DFT results

Formula	Space group	System	Functional	Remark	Result
Au3Ni5	I-4m2	spins ferromagnetic	BLYP	doubtful: it includes the strain energy of another functional's geometry	enthalpy of formation 0.16 eV per atom
triclinic C6H10N4O	P-1	pressure: 0.5 GPa	vdW-DF3-opt2	-	electron band mass 2.48 m₀
rhombohedral Hf2VS6 (hafnium vanadium sulfide)	R-3	under biaxial strain of +1.5% in the (0001) plane	PBEsol+DMFT	-	largest screened d-shell local moment in the paramagnetic phase 1.101 μ_B; instantaneous d-shell moment (maximum over sites) 1.918 μ_B; quasiparticle mass renormalisation 2.029
NaScAsH	P63mc	-	GGA-PBEsol	without LO-TO splitting	top zone-centre optical mode 1129 cm-1
orthorhombic Pb5Ge4Sn	Imm2	-	GGA-PBEsol	-	enthalpy of formation 0.26 eV per atom
monoclinic SrTaO2 (strontium tantalum oxide)	C2/m	in the CaTaO2 lattice	r2SCAN+rVV10	-	DOS within ~0.2 eV of E_F 0.354 states/eV per atom
cubic MgPo	F-43m	-	PET-MAD-S 1.6 (machine-learned potential)	-	enthalpy of formation -0.78 eV per atom
Rb3TcO4	I-42m	-1% uniaxial strain along [100]	GGA-PBEsol	-	volume per atom 20.7 Å³/atom
rhombohedral Al2ZnGeO6	R3	-	HSE	-	volume per atom 9.1 Å³/atom
In2TeSe	Fmmm	-	HSE	-	volume per atom 31.1 Å³/atom
orthorhombic Li2Ce2O2TeS	Imma	-	MACE-MPA-0 (machine-learned potential)	-	isotropic shear modulus μ (Hill approximation) 34.22 GPa; isotropic Young's modulus in the Voigt–Reuss–Hill (VRH) scheme 83.10 GPa; ν_H 0.214; speed of sound (longitudinal, polycrystalline) 4.193 km/s; transverse elastic wave velocity in the polycrystal 2.529 km/s; Debye characteristic temperature from elastic data 312.9 K
tetragonal Fe-Co-Ni compound Fe9Co2Ni	P4/mmm	-	r²SCAN	-	volume per atom 11.5 Å³/atom